Simulation summary

When MoOF4 adsorbed on a full inhibitor layer of (dimethylamino)trimethylsilane (bound by SiMe3(NMe2) → SiC5H14N* + ½ H2; 2.0 per nm²) on clean W(110) (surface cell area 1.48 nm²) is calculated with transition-state theory on rev-vdW-DF2//r²SCAN+rVV10 (remark: not checked against measurements; with estimated vibrations), the Arrhenius parameter E_a of molecular desorption at 400 °C is 1.37 eV, the log10[k_des,mol (s⁻¹)] at 250 °C is 5.3, the log10[k_des,mol (s⁻¹)] at 400 °C is 8.2 and the log10[k_des,mol (s⁻¹)] at 550 °C is 10.1.
When the initial uptake of HfCl4 after the inhibitor acetic acid (100 Pa; a layer with a one-molecule gap in each cell wherever it stays) on clean (0001) surface of cobalt in comparison with amorphous SiO2 bearing 4.1 OH per square nanometer (10 Pa precursor partial pressure) is calculated with transition-state theory on r²SCAN+rVV10 (no better than guessing on published processes) (remark: this method missed its lab check on sticking probabilities; first steps on ideal surfaces, not a film's selectivity; one patch of a glass that a learned potential made; the slab has a lower form; this approach missed its lab check on selectivity; uptake on SiO2 may be too low), the log10 of the ratio of the uptake rate on Co(0001) to that on SiO2 at 150 °C is 0.0.
When P on O's site in alpha-quartz SiO2 [P3221] (net spin 2 μB at charge +1 and 1 μB at charge 0) is calculated with r2SCAN (remark: the spin is unsure), the configuration coordinate displacement ΔQ for the +1/0 transition is 2.72 amu^½ Å and the largest single-atom relaxation between charge states +1 and 0 is 0.22 angstrom.
We ran r²SCAN+rVV10 on a shorted capacitor of tetragonal (P4mm) BaTiO3 (001) between Cr(001) electrodes (17 cation planes thick, ending in BaO, bcc Cr strained to fit the film, abrupt single-domain model, polarity named as it started, at the interface that the polarization points toward) (remark: not checked against measurements; the film lost most of its polarization as it relaxed) and found that its areal density of contacts between oxygen in the film and chromium in the electrode is 6.4 per nm², its shortest O(film)–Cr(electrode) distance is 1.75 angstrom, its average O(film)–Cr(electrode) contact distance is 1.75 angstrom, its areal density of contacts between barium in the film and chromium in the electrode is 31.8 per nm², its shortest Ba(film)–Cr(electrode) distance is 2.75 angstrom and its average Ba(film)–Cr(electrode) contact distance is 3.48 angstrom.
When a single interstitial Al atom in a-Mo2C (optimized from starting points in the largest free-volume pockets, avg. over sites) is calculated with RPBE on r²SCAN geometries (remark: not checked against measurements; a learned potential made the glass), the E_sol vs. bulk Al is 0.88 eV.
When the gas-phase reaction Al(CH3)3 + Si(NH2)(OSiH3)3 → Al(CH3)2(NH2) + Si(CH3)(OSiH3)3 (second reactant: a molecular model of an amino group on oxide; surface modeled: silicon oxynitride) is calculated with ωB97M-V//ωB97X-D3(BJ), the Eckart tunneling correction factor for the highest transition state at 100 °C is 1, the Eckart tunneling correction factor for the highest transition state at 200 °C is 1, the Eckart tunneling correction factor for the highest transition state at 300 °C is 1 and the Eckart tunneling correction factor for the highest transition state at 400 °C is 1.
When the perovskite modification of LaScO3 (fully relaxed, space group Pnma) is calculated with r²SCAN+rVV10 (remark: not checked against measurements), the ECoN(Sc) is 6, the largest Sc displacement magnitude u_max from ideal positions is 0.00 angstrom and the largest O displacement magnitude u_max from ideal positions is 0.58 angstrom.
When the Ni cluster of 2 atoms on the hydroxylated α-Al2O3(0001) surface, with 15.3 bridging OH per nm² (energetically preferred 3D or upright adsorption geometry) is calculated with r²SCAN+rVV10, the shortest Ni-Ni internuclear distance in the cluster is 2.11 angstrom, the minimum distance to surface O atoms is 2.06 angstrom, the Σq_Bader over the cluster atoms is -0.01 e, the cluster net spin magnetic moment from Hirshfeld analysis is 2.1 μ_B and the cluster adhesion energy referenced to the unrelaxed gas-phase cluster in its supported shape (positive means bound) is 1.97 eV.
When an O atom (bonded to 3 Ga; 3.65 Å from the defect) at an O vacancy holding one H (charge -1; as H on metal; the missing O was bonded to 1 In and 2 Ga; nearest metals Ga at 1.5 Å, Ga at 1.7 Å, In at 2.7 Å, Zn at 3.1 Å and In at 3.5 Å) in amorphous phase of In-Ga-Zn-O with 1:3:2 cation stoichiometry is calculated with r2SCAN (remark: not checked against measurements; a learned potential made the glass; metals trap two of the electrons, and in HSE06 such forms are almost never as stable as charge +1; without the cell's charged background, about 0.2 eV higher per unit of positive charge; with the core hole its sign may differ), the initial-state oxygen 1s core-electron binding energy minus its mean value in the film without defects is 0.14 eV and the O 1s binding energy shift without final-state effects, relative to the same atom in the absence of the defect is -0.19 eV.
We ran rev-vdW-DF2 on F atom adsorbed on Mo(110) at a C precoverage of 10.7 nm⁻² (supercell area of 1.12 nm²) (remark: the surface itself rearranges; the layer rearranges into a lower form than its reference; may include a further rebuilding of the surface) and found that its net Bader charge of the adsorbate is -0.63 e, its adsorption-induced work function shift Δφ is 0.37 eV and its top harmonic vibrational frequency of the adsorbed species is 566 1/cm.
We ran HSE06 on a Si dangling bond (backed by three Si, a model of the Pb1 centre) with added Cl near the interface of (001) silicon with a SiO2 overlayer (Si side of interface 2, d = 0.7 Å) (remark: one site in one model; the site was built around H, so may be tight; a lower structure may be missing; not checked against measurements) and found that its energy released on binding a free Cl atom, with the defect in charge state 0 both before and after is 3.62 eV, its dissociation energy to release a free Cl atom with the Fermi level at the VBM of Si (positive if bound) is 3.62 eV, its dissociation energy to release a free Cl atom with the Fermi level at midgap of Si (positive if bound) is 3.62 eV and its energy required to remove Cl as a free atom with E_F at the bottom of the Si conduction band is 3.44 eV.
We ran one-shot HSE06 on r²SCAN+rVV10 orbitals and geometries on a free-standing (110) film of 8 cation layers cut from cubic (fluorite, Fm-3m) CeO2 (with 4 HF taken up on each face per 42 Å² cell) (remark: not checked against measurements; sensitive to the arrangement of H; the k-mesh can miss a band edge) and found that its ionisation potential averaged over the two faces is 8.21 eV.
We ran r2SCAN on an O atom (bonded to 1 In, 1 Ga and 2 Zn; 3.31 Å from the defect) at interstitial H (charge -1; as a hydroxyl; nearest metals Ga at 2.6 Å, Ga at 2.7 Å, Zn at 2.8 Å, In at 2.9 Å and In at 3.0 Å) in reduced-density amorphous InGaZnO4 (ρ = 5.53 g cm⁻³) (remark: not checked against measurements; a learned potential made the glass; metals trap two of the electrons, and in HSE06 such forms are almost never as stable as charge +1; includes a lasting rearrangement of the glass; without the cell's charged background, about 0.2 eV higher per unit of positive charge; with the core hole its sign may differ) and found that its initial-state oxygen 1s core-electron binding energy minus its mean value in the film without defects is 0.41 eV and its O 1s binding energy shift without final-state effects, relative to the same atom in the absence of the defect is -0.03 eV.
We ran rev-vdW-DF2 on the reaction Ti(N(CH3)2)(Cp)* → Ti(N(CH3)2)* + (Cp)* on Al-terminated γ-TiAl(110) and found that its transition-state Ti–C bond length for the bond being broken is 3.27 angstrom, its abs(ν_imag) at the TS, rigid slab is 42 1/cm, its net adsorbate charge at the transition state from Bader analysis is -0.74 e and its zero-point energy correction to the forward activation energy is -0.09 eV.
We ran r2SCAN on interstitial Ni in Ni2Al3 [P-3m1] (remark: this method missed its lab check on diffusion in compounds) and found that its in-plane migration energy E_m (⊥ c) is 2.67 eV and its activation energy for diffusion in the basal plane (formation + migration), stoichiometric crystal at 300 °C is 3.23 eV.
We ran r²SCAN+rVV10//rev-vdW-DF2 on Si-terminated TaSi2(10-12) slab carrying adsorbed Ta(N(CH3)2) (remark: the same calculation in rev-vdW-DF2 missed its lab check) and found that its formation energy w.r.t. Ta(s) + CH4(g) + NH3(g) + H2(g) is 0.93 eV.
When the gas-phase ligand exchange ZnCl2 + Zn(C2H5)2 → Zn(C2H5)Cl + Zn(C2H5)Cl is calculated with PW6B95-D3(BJ)//ωB97X-D3(BJ) (remark: not checked against measurements), the heat of reaction ΔH at 298 K is -38.8 kJ/mol.
We ran transition-state theory on ωB97M-V//r²SCAN+rVV10 on methoxo(methyl)bis(methylcyclopentadienyl)hafnium adsorbed on a full inhibitor layer of acetylacetone (enol) (bound by Hacac + NH2* → C5H7O2* + NH3; 3.4 per nm²), less one molecule per cell, on amorphous Si3N4 with 4.3 NH2 and 4.3 NH per nm² (1.16 nm² cell, gas at 10 Pa) (remark: not checked against measurements; one patch of a glass that a learned potential made; the slab has a lower form; with estimated vibrations) and found that its log10(θ) at adsorption-desorption equilibrium for the intact molecule, 250 °C, reactions ignored is -5.3.
When interstitial B in TiAl3 [I4/mmm] (another low site, B next to 4 Al and 2 Ti, 1.91 Å from the nearest ideal Ti site) is calculated with r2SCAN (remark: rough, from a coarse k-mesh), the Ω_rel is 9.2 Å^3.
When interstitial Ag in beta-Ga2O3 [C2/m] is calculated with r²SCAN with HSE06 band edges (remark: a lower state may be missing; such peaks were too low in GaN), the vertical emission energy for radiative electron capture by the +2 state is 2.16 eV.
We ran ωB97X-D3(BJ) on the pre-abstraction complex for TaF5 + H → TaF4 + HF (gas phase) (doublet state) and found that its S − S(separated reactants) at 298 K and 1 bar is -44.8 J/(mol K), its net charge of the first reactant fragment from Hirshfeld population analysis is -0.01 e and its total spin population on the atoms of the first reactant is 0.01.
When reacted BCl3 (split into BCl2 (on Rh) and Cl (on Rh)) on bare Rh(111) (coverage 1.01 per nm²) is calculated with r²SCAN on r²SCAN+rVV10 geometries (remark: other products may be lower), the Φ_(surface+adsorbate) is 5.11 eV.
We ran r²SCAN ΔSCF on an O atom (of a hydroxyl; neighbours Zn at 2.08 Å (which has 5 O), Zn at 2.10 Å (4 O), In at 2.35 Å (3 O); H at 0.969 Å; 0.97 Å from the defect) at interstitial H (charge -1; as a hydroxyl; nearest metals Zn at 2.3 Å, Zn at 2.5 Å, Zn at 2.6 Å, In at 2.9 Å and Zn at 2.9 Å) in amorphous phase of In-Ga-Zn-O with 1:1:2 cation stoichiometry (remark: a learned potential made the glass; it may ionize in a larger cell; metals trap two of the electrons, and in HSE06 such forms are almost never as stable as charge +1; includes a lasting rearrangement of the glass; without the cell's charged background, about 0.2 eV higher per unit of positive charge) and found that its O 1s core-level binding energy shift relative to the O average in the defect-free film is 1.24 eV.
When Cl on O's site in amorphous In-Ga-Zn oxide (In:Ga:Zn = 3:1:1) (at an O site originally bonded to In at 2.06 Å, In at 2.06 Å, In at 2.17 Å) is calculated with HSE06 (remark: a learned potential made the glass; not checked against measurements; one site in one model), the ΔE_rxn of O vacancy filling (½Cl2 reference, charge 0 → +1, E_F = E_C, negative when favored) is -1.60 eV and the ΔE_rxn of O vacancy filling (½Cl2 reference, charge +2 → +1, E_F = E_C, negative when favored) is -2.15 eV.